We ran rev-vdW-DF2 on an ordered monolayer of the phosphonic acid C18H39O3P (R-PO(OH)2 → RPO3H* + H*, R = octadecyl, H* on a surface anion) on adsorbate-free anatase TiO₂(101) (coverage 3.45 molecules nm⁻², 2 per surface cell) (remark: this kind of calculation missed its lab check) and found that its d_SAM (top uncoated-surface atom to top adsorbate atom, excl. H) is 16.7 Å.
When the reaction Si3H8 → SiH(SiH3)2* + H* (opening one of the surface's Si-Si bonds) on 2×1-reconstructed Si(100) with both atoms of each dimer terminated by one H apiece (1.18 nm² supercell, gas pressure 10 Pa) is calculated with transition-state theory on r²SCAN+rVV10 (remark: this method missed its lab check on sticking probabilities; with estimated vibrations), the log10 A (s⁻¹), reaction from the adsorbed state, 250 °C is 13.2 and the log10 of the rate constant from the adsorbed state in s⁻¹ at 250 °C is -8.9.
We ran HSE on substitutional F on the O site adjacent to an O vacancy defect in monoclinic ZrO₂ (charge 0, spin 1/2, on the O site with 4 Zr at a mean 2.21 Å and the O site with 3 Zr at a mean 2.09 Å, about C1 symmetry, nucleus: Zr with 7 O at 2.04 to 2.29 Å, 5.81 Å from the atom with the most spin) (remark: hardly checked against measurements for such a metal; the orbital term is left out, and may be large; the isotropic part lacks core polarization) and found that its Zr-91 spin-dipolar hyperfine constant A_dip (A∥ = A_iso + 2A_dip) is 0.46 MHz.
We ran r²SCAN on slip by 1/2[110] on (001) in PbSe in Fm3̄m (interlayer distance across the slip plane: 3.09 Å) and found that its magnitude of the slip vector is 4.369 Å.
We ran r²SCAN+rVV10 on tetragonal (P42/nmc) HfO2 with Al on 6.25% of the cation sites and compensating vacancies on 1.56% of the O sites (clamped to the polar phase's (001) plane at +1% biaxial strain, in its own lowest orientation, one quasi-random Hf30Al2O63 cell) (remark: this method missed its lab check; the tetragonal cell is distorted, and is tetragonal only on average) and found that its mean static dielectric constant at fixed strain is 28.8, its ε_⊥ at constant strain (4-fold axis in-plane) is 33.8, its smallest principal static relative permittivity, strain-clamped is 20.1, its median principal value of the static relative permittivity tensor, constant strain is 31.9 and its largest principal low-frequency dielectric constant, clamped (fixed strain) is 34.4.
We ran optB88-vdW//rev-vdW-DF2 on PF₃(ads) on CoSi₂(110), mixed Co–Si termination (surface cell area 1.21 nm²) (remark: not checked against measurements) and found that its E_ads per adsorbate at 0.8 nm⁻² (average, negative = bound) is -1.47 eV, its E_ads per adsorbate at 1.6 nm⁻² (average, negative = bound) is -1.48 eV, its E_ads per adsorbate at 2.5 nm⁻² (average, negative = bound) is -1.49 eV, its E_ads per adsorbate at 3.3 nm⁻² (average, negative = bound) is -1.51 eV, its E_ads per adsorbate at 4.1 nm⁻² (average, negative = bound) is -1.39 eV and its E_ads per adsorbate at 4.9 nm⁻² (average, negative = bound) is -1.31 eV.
We ran DD-PBE0 on N on O's site in amorphous In-Ga oxide (In:Ga = 2:1) (at an O site originally bonded to Ga at 1.83 Å, In at 2.03 Å, In at 2.11 Å, Fermi level at the conduction band minimum, against ½N2 and ½O2) (remark: a learned potential made the glass; not checked against measurements, and a related check on crystals missed; one site in one model) and found that its formation energy at charge +1 is 5.63 eV and its formation energy at charge -1 is 4.04 eV.
When substitutional Co on the Si site in Si₂ON₂ in Cmc2₁ is calculated with HSE (remark: this method missed its lab check on levels), the ZPL energy for hole capture by the -2 charge state is 3.53 eV, the reorganization energy for hole capture by the q = -2 defect is 0.79 eV, the mean energy of the phonons coupled to hole capture by a centre of charge -2 is 107 meV, the HR factor S, lower limit (h⁺ capture, charge state -2) is 7.3, the classical barrier height E_b for nonradiative h⁺ capture at q = -2 is 2.40 eV and the vertical emission energy for radiative hole capture by the -2 state is 2.75 eV.
When gaseous SiF3(SH) is calculated with PBE0-D3(BJ), the Si-F bond length (central atom to ligand) is 1.573 Å, the Si-S bond length (central atom to ligand) is 2.090 Å, the intrinsic atomic orbital partial charge on the central silicon is 1.83 e and the Q_Bader of the central Si is 3.20 e.
When NbCl4 adsorbed on Si-terminated NbSi2(10-12) is calculated with optB88-vdW//rev-vdW-DF2 (remark: the same calculation in rev-vdW-DF2 missed its lab check), the ΔE_ads (negative for stable adsorption) is -2.73 eV and the formation energy relative to Nb(s), HCl(g) and H₂(g) is -5.44 eV.
When monoclinic ZrO₂ of space group P21/c doped with Gd (12.5% of cation sites) and Ce (6.25% of cation sites), compensated by vacancies on 3.12% of O sites (fully relaxed Zr₂₆Gd₄Ce₂O₆₂ supercell, one special quasi-random structure) is calculated with GGA-PBEsol, the mean static dielectric constant at fixed strain is 21.3, the smallest principal static relative permittivity, strain-clamped is 19.0, the median principal value of the static relative permittivity tensor, constant strain is 21.3 and the largest principal low-frequency dielectric constant, clamped (fixed strain) is 23.6.
When tricarbonyl(1,3-cyclohexadiene)ruthenium adsorbed on bare Ru(0001) (coverage 0.99 per nm², intact) is calculated with rev-vdW-DF2 (remark: at best metastable, as a reacted form is lower in r2SCAN+rVV10), the nearest adsorbate Ru–surface Ru bond distance is 2.77 Å.
We ran r²SCAN+rVV10 on 6.25 cat.% Ce-doped tetragonal HfO₂ (P42/nmc), dopants filling adjacent cation planes in turn normal to the polar-phase c axis (fully relaxed Hf₃₀Ce₂O₆₄ supercell) and found that its Ce effective coordination number is 7.7, its mean interatomic distance from Ce to its bonded neighbors is 2.293 Å, its Hf effective coordination number is 6.6, its mean interatomic distance from Hf to its bonded neighbors is 2.141 Å, its O effective coordination number is 3.3 and its mean interatomic distance from O to its bonded neighbors is 2.150 Å.
We ran B2GP-PLYP-D3(BJ)//ωB97X-D3(BJ) on OH⁻ formation from gaseous HfCl(OH)₃ by electron-induced ion-pair dissociation, leaving HfCl(OH)₂⁺ (remark: not checked against measurements) and found that its thermochemical threshold at 0 K is 10.86 eV.
When boron-doped GaN, hexagonal BN-like polymorph with planarity enforced, 8.33% cation-site doping (fully relaxed Ga₄₄B₄N₄₈ supercell, one special quasi-random structure) is calculated with GGA-PBEsol (remark: not checked against measurements), the energy relative to the wurtzite phase is 423.1 meV per formula unit.
We ran GGA-PBEsol on the (301)[010] STGB in rutile SnO₂ (remark: from thin grains and few k-points, so it can be tenths of an eV off) and found that its calculated bandgap is 1.00 eV.